Simulation summary

am-InGaZnO₄, H atom (of a hydroxyl; nearest O at 0.986 and 1.78 Å; its O has Zn at 2.04 Å (which has 4 O), In at 2.29 Å (6 O), In at 2.45 Å (6 O)) at interstitial H (charge -1; as a hydroxyl; nearest metals Zn at 2.4 Å, Ga at 2.7 Å, In at 2.8 Å, In at 2.9 Å and Zn at 3.3 Å) by HSE06 on r²SCAN geometries (remark: such values missed their lab check, which had only other elements; a learned potential made the glass; metals trap two of the electrons, and in HSE06 such forms are almost never as stable as charge +1; includes a lasting rearrangement of the glass) -> ²H quadrupole coupling constant C_Q 0.231 MHz, η (EFG) 0.03
amorphous SiO2 with 4.1 OH per nm², carrying the product of O-H* + Mo(C6H6)2 → O-Mo(C6H6)(C6H6·H)*, reaction Mo(C6H6)(C6H6·H)* + H2 → MoH(C6H6)* + C6H6·H2, lateral cell area 1.45 nm², under 10 Pa of gas by transition-state theory on optB88-vdW//r²SCAN+rVV10 (remark: not checked against measurements; a lower path may exist; one patch of a glass that a learned potential made; the precursor's own reaction is doubtful; the saddle covers only part of the step; the slab has a lower form) -> log10 of the forward rate constant from the adsorbed state (s⁻¹) at 250 °C 1.5
bare Cu(111) surface, reaction MoOF4 → MoOF3* + F*, lateral cell area 0.88 nm², under 10 Pa of gas by transition-state theory on optB88-vdW//r²SCAN+rVV10 (remark: r2SCAN+rVV10 missed its lab check on sticking probabilities; the product can fall back, so it assumes a further step that takes 1 s; the saddle may be that of another motion) -> log10 of the net rate per site in s⁻¹ at 150 °C, ignoring competing reactions -11.8, log10 of the net rate per site in s⁻¹ at 250 °C, ignoring competing reactions -11.9, log10 of the net rate per site in s⁻¹ at 350 °C, ignoring competing reactions -11.9, log10 of the net rate per site in s⁻¹ at 450 °C, ignoring competing reactions -11.9
free pair of neutral gallium and arsenic atoms, ΔE = E_pair − ΣE_atom, lowest electronic state identified by scalar-relativistic LDA (remark: not checked against measurements) -> pair potential V(r) at r = 0.6 Å 893.4 eV, pair potential V(r) at r = 0.7 Å 524.1 eV, pair potential V(r) at r = 0.8 Å 294.5 eV, pair potential V(r) at r = 0.9 Å 169.0 eV, pair potential V(r) at r = 1 Å 100.6 eV, pair potential V(r) at r = 1.1 Å 61.40 eV
CuAl₂ (No. 140), Rh_Al defect by r²SCAN -> Bader charge on Rh -1.51 e, μ(Rh) 0.0 μB, defect relaxation volume -4.6 Å³, minimum Rh-Al distance 2.46 angstrom, minimum Rh-Cu distance 2.71 angstrom
aqueous conversion of [B(C2O4)(OH)(H2O)] (tetrahedral, singlet, ligand bound by 2 carboxyl O) to [B(C2HO4)(OH)2] (trigonal planar, singlet, ligand bound by 1 carboxyl O, protonated at carboxyl O), balanced by liquid water; ligand, in any protonation state: oxalate by r²SCAN-D4/SMD//B3LYP-D4 with no outer waters (remark: not checked against measurements) -> ΔG°(25 °C) 9.7 kJ/mol
bare, unpassivated (001) surface of the C54 polymorph of TiSi₂, C atom (in CH3; bonded to 3 H, and to Si of the surface) of reacted InMe3 (split into C2H6In (on Si and Ti) and CH3 (on Si)), adsorption density 0.64 nm⁻² by r²SCAN on r²SCAN+rVV10 geometries (remark: the thin slab distorts; the surface is metastable, as it has a lower form; other products may be lower) -> initial-state Bader charge of C (no core hole) -0.65 e, q_Bader(C) with the core hole (hole charge included) -1.35 e, change in adsorbate Bader electron population from the ground state to the core-hole state (overestimates electron transfer) 0.47
gas-phase dissociative electron attachment e⁻ + SiCl2(SMe) → SiCl2⁻ + SMe by r²SCAN-D4//ωB97X-D3(BJ) (remark: not checked against measurements) -> thermochemical threshold at 0 K 0.80 eV